When orthorhombic Rb2Ag2HfTe4 (C222) is calculated with r2SCAN + SOC, the valence-band spin-splitting energy is 10 meV, the spin-splitting coefficient αVB is 0.18 eV Å, the conduction-band spin splitting is 6 meV and the k-linear conduction-band spin-splitting coefficient is 0.21 eV Å.
We ran r2SCAN + SOC on monoclinic N2S3O (Cc) and found that its valence-band spin-splitting energy is 8 meV, its spin-splitting coefficient αVB is 0.06 eV Å and its conduction-band spin splitting is 3 meV.
When K3At2Cl (P-3m1) is calculated with r2SCAN + SOC, the valence-band spin-splitting energy is 0.00 meV, the spin-splitting coefficient αVB is 0.00 eV Å, the conduction-band spin splitting is 0.00 meV and the k-linear conduction-band spin-splitting coefficient is 0.00 eV Å.
We ran r2SCAN + SOC on trigonal RbTlS (P3m1) and found that its valence-band spin-splitting energy is 27 meV, its conduction-band spin splitting is 14 meV and its k-linear conduction-band spin-splitting coefficient is 0.46 eV Å.